Compound, Symmetry, Case, observed, Theory, Remark, Result
orthorhombic AlGeSiTi2, Imm2, -, -, HSE, -, formation energy -0.52 eV/atom
ScPdGaAl4, P4/mmm, -, -, HSEsol+SOC, -, volume 16.7 Å³/atom
monoclinic ordered Ta0.5Nb0.5Au5, C2/m, -, -, HSE, -, volume 17.6 Å³/atom
rhombohedral AlAsBi4Ga4, R3m, -, -, r²SCAN, without LO-TO splitting, highest zone-center phonon 295 cm-1
trigonal MoNScSn, P-3m1, -, -, r2SCAN+SOC, -, formation energy -0.73 eV/atom
tetragonal ordered Mg0.5Cd0.5Sc4Zr, I4/mmm, under biaxial strain of -0.8% in the (110) plane, -, HISS, -, calculated band gap 0.00 eV
monoclinic As4Se5, P21/m, at a pressure of 6 GPa, -, r2SCAN+D3(BJ), -, lowest optical phonon at the zone centre (negative if imaginary) 21.32 cm⁻¹
rhombohedral AuCdNiSr, R3m, under biaxial strain of +4.5% in the (11-20) plane, -, GGA-PBEsol, -, volume 24.0 Å³/atom
tetragonal MgPt2SnSr, I-4m2, -, -, HSE, doubtful: it includes the strain energy of another functional's geometry, formation energy -0.88 eV/atom
ZnTe (zinc telluride), -, strained +3% in shear between [110] and [001], unstrained ZnTe (F-43m): band gap 2.2 eV (approximate), GW (G₀W₀@PBEsol), -, calculated smallest direct gap 2.029 eV
half-Heusler GePdTi, -, -, -, vdW-DF2, without LO-TO splitting, highest zone-center phonon 207 cm-1
2H-tungsten telluride, -, "+1.6% [0001] uniaxial strain, lateral dimensions fixed", -, DFT-LDA, without LO-TO splitting, highest zone-center phonon 247 cm-1
CaPtGeH, P4/nmm, -, -, MACE-MPA-0 (machine-learned potential), -, bulk modulus 63 GPa
trigonal Cu2InSb2, P-3m1, in the unit cell of Zn2InSb2, -, HSE, -, density of states within about 0.2 eV of the Fermi level 0.400 states/eV per atom
tetragonal AgCuInS4Tl, I-4, -, -, HSE, -, volume 23.5 Å³/atom
triclinic Cd4S3Se2TeZn2, P1, -, -, r²SCAN, -, hole mass (harmonic mean over directions) 0.346 m_e; highest zone-centre vibration of the computed cell 303.8 cm⁻¹; energy of mixing from Cd2ZnSeTe2 and Cd2ZnSeS2 in the Cmc21 structure 11.24 meV/atom